PbBi2RuO6 [Pmm2]; DFT-PBEsol; electronic DOS in a window of about ±0.2 eV centered on the Fermi energy: 0.224 states/eV per atom
monoclinic PbSn3O4 [Cm]; rev-vdW-DF2; lattice parameter a: 5.116 Å; cell length b: 4.715 Å; lattice parameter c: 12.06 Å; density: 7.167 g/cm3; ⟨dNN⟩: 2.169 Å; conventional unit-cell parameter β: 91.27 deg
trigonal WSSe [P-3m1]; PBE+D3(BJ); mean atomic volume: 18.6 Å³/atom
trigonal ordered Cd0.25Zn0.75S0.5Se0.5 [P3m1], at p = 4 GPa; DFT-PBE; relative change in volume ΔV/V0: -5.955 %
tetragonal ordered Sn0.6Ge0.4 [P4/mbm]; DFT-PBE; mean atomic volume: 24.5 Å³/atom
rhombohedral Cs2TeCl3Br3 [R3m]; r2SCAN+rVV10 (remark: doubtful: it includes the strain energy of another functional's geometry); formation energy per atom: -1.52 eV atom⁻¹
trigonal ordered Cd0.5Zn0.5O [P3m1], biaxial ε∥ = +0.75%, (10-10) plane; DFT-PBEsol; mean atomic volume: 14.0 Å³/atom
rhombohedral ordered Cd0.75Zn0.25S0.75Se0.25 [R3m], biaxial ε∥ = +1.6%, (10-10) plane; PBEsol+D3; strain energy: 3.249 meV/atom; mean in-plane stress σ∥ (positive = tensile): 1.425 GPa
orthorhombic ordered ZrNCl0.5Br0.5 [Pmm2]; PBE+D3(BJ); G_VRH: 29.59 GPa; polycrystalline Young's modulus (Hill): 71.58 GPa
BaTiO3 [Amm2]; PBE0; calculated lowest direct bandgap: 4.591 eV; vs measured: BaTiO3 (tetragonal, P4mm): smallest direct gap = 3.13 eV (single crystal, 298 K, from k^2 extrapolation, optical absorption edge)
Ba2TiZrO6 [P4/mmm]; vdW-DF (remark: doubtful: it includes the strain energy of another functional's geometry); formation energy per atom: -3.45 eV atom⁻¹
tetragonal Mg5ZnO6 [P4/mmm]; DFT (LDA); calculated E_gap: 2.82 eV